Computed values

formula  symmetry  system  functional  remark  result  experiment
zincite (zinc(II) oxide)  -  As replacing Zn (As_Zn), 1 out of 24  r2SCAN  -  calculated widest gap near the Fermi level 1.215 eV; calculated gap between filled and empty levels 0.000 eV  undoped ZnO (adamantine, P63mc): band gap = 3.3 eV (300 K)
VCsS3  -  (100) film, thickness ≈ 10 Å, indices referred to the ordered cell, O substituted for the outermost S  HSE06  -  electron affinity 3.85 eV  -
Sc3GeS2  Immm  (001) surface, 22.3 Å film  r2SCAN+SOC  -  density of states within about 0.2 eV of the Fermi level 0.331 states/eV per atom  -
Cs2PoI6  Fm-3m  -  HSEsol  -  calculated smallest direct gap 2.663 eV  -
ordered In0.5Al0.5N  Pmn2_1  -  DD-RSH-CAM  -  calculated widest gap near the Fermi level 2.604 eV; calculated gap between filled and empty levels 2.604 eV  In0.5Al0.5N (alloy, wurtzite, P63mc): optical gap = 2.56 eV (film, sputtered on sapphire, degenerate n-type 10^20-10^21 cm-3, Burstein-Moss shifted)
Au2Ti  I4/mmm  Rh replacing Ti (Rh_Ti), 1 out of 9  r2SCAN  doubtful: it includes the strain energy of another functional's geometry  substitution energy 2.13 eV  -
AlZn2Au2  P2/c  Si replacing Al (Si_Al), 1 out of 6  AM05  -  density of states within about 0.4 eV of the Fermi level 0.278 states/eV per atom  -
Cu6Ca3As3Sb2P  P31m  -  PBEsol  -  formation energy -0.39 eV/atom  -
La3Sb2S  P-3m1  neutral Sb self-interstitial (Sb_i), 24-atom supercell  HSE06  doubtful: the average over energy may be far from the value at the Fermi level itself, and can even change the other way  density of states within about 0.4 eV of the Fermi level 0.185 states/eV per atom  -
In2Zn  Fm-3m  Cd replacing In (Cd_In), 1 out of 16  r2SCAN  -  lattice constant a 6.531 Å; mean distance from the doped site to its 4 nearest neighbours 2.821 Å; change in volume per atom -0.517 %  -
MgCd5ZnTe7  R3m  neutral Te vacancy (site 6 of 7), 42-atom cell, from the pure elements  HSE06  -  formation energy 2.95 eV  -
Zr4CO  Pnc2  -  HSE06  -  density of states within about 0.4 eV of the Fermi level 0.521 states/eV per atom  -
Y3C  R-3m  (11-20) slab, 7.1 Å thin film  optB88-vdW  -  work function 2.91 eV  -
infinite-layer CuCaO2  -  Ta replacing Cu (Ta_Cu), 1 out of 8  BEEF-vdW  -  density of states within about 0.4 eV of the Fermi level 0.201 states/eV per atom  -
clausthalite (lead(II) selenide)  -  Ni replacing Pb (Ni_Pb), 1 out of 16  mBEEF  -  net spin moment of the cell 2 μB; largest spin moment on one atom 1.426 μB  -
Zn2BeMgTe4  P3m1  -  HSE06  -  mean electron effective mass 0.16 m_e  -
Ga2SeS  -  neutral Se-on-Ga antisite (next to 1 Ga, 1 S and 2 Se) in a sheet, 32-atom cell  HISS  doubtful  electron affinity 4.81 eV  -
Cr7Mo  R-3m  Fe replacing Cr (Fe_Cr) (site 3 of 3), 1 out of 28  r2SCAN  doubtful: the reference from which the result counts may be unsound  substitution energy -6.52 eV  -
Ni3Mg2Si Laves phase  -  neutral N interstitial (N_i), 24-atom supercell  r2SCAN  -  largest shift of a host atom 0.373 Å  -
Rh3Ta2  Fdd2  (010) slab, 9.8 Å thin film  LDA  -  density of states within about 0.2 eV of the Fermi level 0.952 states/eV per atom  -
SnIn3Pd12  P4/mmm  neutral In vacancy (V_In) (site 1 of 2), relative to the pure elements, supercell of 32 atoms  r2SCAN+SOC  doubtful: it includes the strain energy of another functional's geometry  formation energy 3.41 eV  -
U2O2Cl5  Cmmm  -  rMS-RPBEl  doubtful  density of states within about 0.4 eV of the Fermi level 1.226 states/eV per atom; spin polarisation near the Fermi level 99.41 %  -
Cu2Ni3Co  P3m1  -  HSE06  -  calculated band gap 0.00 eV  -
Sc3InO2  Pmmn  -  r2SCAN  -  lattice constant a 3.511 Å; lattice constant b 10.64 Å; lattice constant c 5.778 Å  -
9R-BaRuO3  R-3m  -  PBEsol  -  density of states within about 0.4 eV of the Fermi level 0.590 states/eV per atom  -
Mg3Hf3Zr  P63/m  (0001) surface, 12.3 Å film  r2SCAN  -  surface energy 1.38 J/m2  -
In2MnHf2S6  C2/m  -  HSE12s  -  calculated band gap 1.27 eV  -
Cu3GeTe4  I-42m  neutral He interstitial (He_i), relative to the pure elements, supercell of 32 atoms  PBEsol  -  formation energy 0.66 eV  -
ordered NbW0.2Mo0.8  P4/mmm  -  r2SCAN  -  formation energy -0.11 eV/atom  -
AsTe2  -  (0001) film, about 11 Å thick, with S for the outermost Te  PBEsol+D3(BJ)  doubtful  work function 5.45 eV  -
Ga8Te2Se3S3  P1  neutral Ga vacancy (site 5 of 8), 32-atom cell, from the pure elements  rMS-RPBEl  doubtful: it includes the strain energy of another functional's geometry  formation energy 1.94 eV  -
Ba2AuO2Cl  R-3m  neutral Au vacancy, 42-atom cell  LDA  doubtful: the moment doesn't fit the electron count, so bands are partly filled on this k-mesh  net spin moment of the cell 0.855 μB; largest spin moment on one atom 0.043 μB  -